According to DFT-r2SCAN, Sc4MnGe8 (space group Pmm2) has a mean Bader effective charge QB of Sc of 1.51 e, a mean Bader effective charge QB of Mn of 0.15 e and a mean Bader effective charge QB of Ge of -0.78 e.

According to r²SCAN+rVV10, orthorhombic Ag3RuCl8 (space group C222) has a mean Bader effective charge QB of Ag of 0.73 e, a mean Bader effective charge QB of Ru of 1.37 e and a mean Bader effective charge QB of Cl of -0.45 e.

At the r²SCAN+U level, monoclinic MnCrF5 (space group C2/c) shows a ΔHf of -3.0 eV/atom.

At the DFT-r2SCAN level, cubic Ba2ZnTaO6 (space group Fm-3m) shows an abs. cross section per particle volume (small sphere in water, 400–700 nm) of 2.3 μm²/μm³ and an abs. cross section per particle volume (small sphere in water, 700–1350 nm) of 30 μm²/μm³.